Calculated properties

We ran hybrid DFT (HSE06) on a two-dimensional structure of Sn₃Se₄ and found that its N(E) within ~0.4 eV of EF is 0.375 states/eV per atom. We ran DFT-PBEsol on Mg₃IrCu₂ (space group P3̄m1) and found that its N(E) within ~0.4 eV of EF is 0.317 states/eV per atom. We ran DFT (r2SCAN) on Ta₄Ti₂SnPb (space group C2) and found that its N(E) within ~0.4 eV of EF is 1.065 states/eV per atom and its alloy formation enthalpy from the F4132 parent compounds Ti₆SnPb and Ta₆SnPb is 14.76 meV per atom. When Li_Zn in Ti₂ZnN MAX phase (1 in 8) is calculated with SG4, the N(E) within ~0.4 eV of EF is 0.601 states/eV per atom.